Simulation summary

| crystal | space group | case | theory | remark | result |
|---|---|---|---|---|---|
| aqueous-phase scission of the aluminum–oxygen bond in Al(OH)2(H2O)-OAl(OH)2(H2O) (a molecular model for Al2O3) by H2O2 (whose oxygen–oxygen bond stays intact) | - | 3 further explicit waters, etchant at 1 mol/L, a path on which the metal first binds the new group | ωB97M-V/SMD//B3LYP-D4 | this method missed its lab check; includes the metal's uptake of water; the metal may hold too few waters; forms with a further bridge, which can be much lower, were left out | Gibbs free energy of the reactant complex relative to the separated reactants at 25 °C -3.9 kJ/mol; ΔG‡(TS1) vs. separated reactants (Al–O formation, 25 °C) -0.7 kJ/mol; Gibbs energy change at 25 °C from the separated reactants to the first intermediate (bond uncleaved, metal bearing a new group other than water) -5.9 kJ/mol; Gibbs free energy of the second transition state (H transfer) relative to the separated reactants at 25 °C 20.1 kJ/mol; relative Gibbs energy ΔG of INT2 (bond uncleaved, incoming non-water group bound to the metal, 25 °C, separated reactants as zero) 4.7 kJ/mol; Gibbs energy ΔG of the Al–O bond-breaking transition state TS3 at 25 °C referenced to infinitely separated reactants 50.0 kJ/mol |
| HfSiO4 (hafnium silicate) | I41/amd | Ti_Si | DD-RSH-CAM | the carriers may be the host's own; a charge may not be stable; this method missed its lab check | highest thermodynamically stable charge state 2 e; lowest stable charge state -2 e |
| O3 adsorbed on Ru(10-15) | - | - | optB88-vdW//rev-vdW-DF2 | the same calculation in rev-vdW-DF2 missed its lab check; some starts fell apart, so it may be short-lived | binding energy to the surface (negative if bound) -4.08 eV; energy of formation from H2O(g) and H2(g) 4.44 eV |
| dissociative (e,2e) reaction of gas-phase SiFCl2I leading to neutral SiCl2I and the F⁺ ion | - | - | B2GP-PLYP-D3(BJ)//ωB97X-D3(BJ) | not checked against measurements | E_th (thermochemical, 0 K) 23.73 eV |
| a-HfO2 slab with 6.7 surface OH per nm² | - | reaction O-[C6H11]* + MoCl5 → O-MoCl4* + [C6H11]Cl at a full inhibitor layer of 3-hexyne (bound by hexyne + H* → C6H11*; 2.5 per nm²), 1.19 nm² cell, gas at 10 Pa | transition-state theory on HSE06-D3(BJ)//r2SCAN+rVV10 | not checked against measurements; an unconfirmed saddle; one patch of a glass that a learned potential made; the adsorbed precursor is ionized, so this holds only at about one per cell; with estimated vibrations | base-10 logarithm of the unimolecular rate constant from the adsorbed state in s⁻¹ at 400 °C -3.1 |
| alpha-GeTe | R3m | interstitial O | r2SCAN+rVV10 | - | closest oxygen–germanium distance, charge state 0 1.84 Å; closest oxygen–germanium distance, charge state -2 1.96 Å |
| gas-phase oxidative addition MoCp2 + H2 → MoH2Cp2 | - | - | ωB97X-D3(BJ) | - | net charge on the Mo atom in reactant 1 by Hirshfeld partitioning 0.36 e; reacting H–H bond distance in reactant 2 0.76 Å; H-H Mayer bond order (reacting bond, second reactant) 1.00 |
| a regular In-O bond near the interface of amorphous HfO2 on amorphous InGaZn4O7 | - | 0.7 Å into the amorphous InGaZn4O7 from interface 2, total charge 0, reaction: among the atoms of In-O + H2O, a step that breaks Zn-O, O-Hf, Hf-O, Hf-O and O-H and forms In-O, Zn-O, Hf-O and O-H | r2SCAN + harmonic transition-state theory | one path at one site in one model; a more direct path may be much lower; only H's modes are counted; no tunnelling; not checked against measurements | factor by which the forward reaction is faster with hydrogen than with deuterium at 125 °C 1.6; factor by which the forward reaction is faster with hydrogen than with deuterium at 400 °C 1.4; hydrogen/deuterium rate ratio of the back reaction at 125 °C 1.5; hydrogen/deuterium rate ratio of the back reaction at 400 °C 1.5 |
| gas-phase abstraction from Al(C2H5)3 by OH to form Al(C2H4)(C2H5)2 and H2O | - | - | PBE0-D3(BJ)//ωB97X-D3(BJ) | - | reaction enthalpy ΔH_r (298 K) -134.1 kJ/mol |
| a bilayer of α-In2Se3-type In2S3 (fourfold side down) on α-In2Se3-type In2S3 (fourfold side up) midway between AcBbA BcCaB and AcBbA CaAbC stacking | - | sites lettered from the bottom, anions in capitals, in an applied vertical field D/ε0, positive upward, atoms held fixed | r2SCAN+rVV10 | not checked against measurements | energy relative to AcBbA BcCaB stacking at 2 V/nm 20.45 meV per unit cell |
| hydroxylated (101) face of α-cristobalite SiO2 with 4.9 OH nm⁻² present as single silanols | - | band of the Si-O stretch of O bonded to Hf and Si (mixed with the Hf-O stretch of O bonded to Hf and Si; one mode per cell) at the reacting site after the step Hf-O-H* + ZrCl4 → Hf-O-ZrCl3* + HCl (earlier: HfCl4 binds at O-H and loses Cl as HCl, then H2O replaces the grafted group's Cl with OH, releasing HCl (three times)), 1.6 nm² cell | GGA-PBEsol | the product may have lower forms | mean bond distance of the stretching bonds 1.626 Å |
| Ir/GaSe monolayer with one upper-face Se monovacancy (one Ir atom, no substrate) | - | where it lands from above, in a periodic sheet of 63 atoms | HSE06+rVV10 on r2SCAN+rVV10 geometries | - | HOMO energy relative to the vacuum level on the atom's side -6.28 eV; lowest unoccupied level relative to vacuum on the atom side -4.96 eV |
| CH3F adsorbed on the hydroxylated (0001) surface of α-Al2O3, with 15.3 bridging OH groups per nm² | - | coverage 0.73 per nm², intact | r2SCAN+rVV10 | not checked against measurements | ΔE_ads (negative means binding) -0.34 eV |
| a-InGaZnO (In:Ga:Zn = 5:1:6) | - | Zn atom (bonded to 4 O; 3.16 Å from the defect) at interstitial H (charge -1; as H on metal; nearest metals Zn at 1.7 Å, Zn at 1.8 Å, Zn at 2.7 Å, Zn at 3.1 Å and Zn at 3.2 Å) | LAK on r2SCAN geometries | such values missed their lab check; a learned potential made the glass; usually not the lowest form at this charge | ⁶⁷Zn quadrupole coupling C_Q (eQV_zz/h) 24.3 MHz |
| detachment of acac from SiH in SiHOC(CH3)(CHC(CH3)(O))* on Ir(211), with both fragments remaining adsorbed | - | acac: acetylacetonate | RPBE//rev-vdW-DF2 | - | activation barrier relative to the adsorbed reactant 0.51 eV |
| Ge dangling-bond defect of the Ge_2O≡Ge type near the interface of GeO2 on Ge(001) | - | 0.9 Å into the Ge from interface 1, total charge 0, reaction: Ge• + H2O → Ge-OH + H | HISS | one path at one site in one model; the released atom ends up bonded, not free; an end point may not be fully relaxed; the path dips below its start; not checked against measurements | E_IS relative to neutral DB + H2O(g) 0.18 eV |